Simulation summary

| Compound | Case | Method | Remark | Result |
|---|---|---|---|---|
| incoming H atom adsorbed on Ir(111) with 23.3 B per nm² already on the surface | 1.03 nm² cell | rev-vdW-DF2 | the search may have missed a lower arrangement of the layer | net QTAIM charge on the adsorbate -0.55 e; work-function difference between the surface with and without the adsorbate 0.09 eV; largest harmonic frequency of the adsorbed species 2461 1/cm |
| SiClCH3 on the Ru/Si-terminated CsCl-type RuSi(110) surface | - | rev-vdW-DF2 | - | net QTAIM charge on the adsorbate 0.23 e; change in work function due to adsorption of one adsorbate per 0.97 nm² -0.02 eV; largest harmonic frequency of the adsorbed species 3018 1/cm |
| NMe3 adsorbed on α-cristobalite SiO2(101) with 2.4 OSiMe3 and 2.4 OH per nm² | coverage 0.61 per nm², intact | r2SCAN+rVV10 | distant slab atoms move, so it may depend on the cell's size; one of several forms of this termination | net atoms-in-molecules (Bader) charge on the adsorbate 0.08 e; change in vacuum level on adsorption -0.21 eV |
| SiCl2CH2CHCH2/δ-Ni2Si(100) (Ni-terminated, axes b < a < c) | - | rev-vdW-DF2 | - | net QTAIM charge on the adsorbate -0.12 e; change in work function due to adsorption of one adsorbate per 1.05 nm² -0.11 eV; largest harmonic frequency of the adsorbed species 3111 1/cm |
| MoH/MoSi2(10-11) (hexagonal phase, Si termination) | - | rev-vdW-DF2 | - | net QTAIM charge on the adsorbate 0.01 e; change in work function due to adsorption of one adsorbate per 1.07 nm² 0.10 eV; largest harmonic frequency of the adsorbed species 1735 1/cm |
| OH adsorbed on the O-precovered (10.4 nm⁻²), Ni/Si-terminated NiSi(111) surface | 1.16 nm² cell | rev-vdW-DF2 | the surface itself rearranges; the layer rearranges into a lower form than its reference; the search may have missed a lower arrangement of the layer; may include a further rebuilding of the surface | net QTAIM charge on the adsorbate -0.78 e; work-function difference between the surface with and without the adsorbate -0.03 eV; largest harmonic frequency of the adsorbed species 3723 1/cm |
| PhSH adsorbed on amorphous Al2O3 with 7.2 OH per nm² | coverage 0.90 per nm², intact | r2SCAN+rVV10 | one small patch, and a learned potential made the glass; the surface is metastable, as it has a lower form | net atoms-in-molecules (Bader) charge on the adsorbate 0.05 e; change in vacuum level on adsorption -0.41 eV |
| CH3CHCH* on Al/Co-terminated CoAl(110) | - | rev-vdW-DF2 | - | net QTAIM charge on the adsorbate -0.78 e; change in work function due to adsorption of one adsorbate per 0.91 nm² -0.43 eV; largest harmonic frequency of the adsorbed species 3008 1/cm |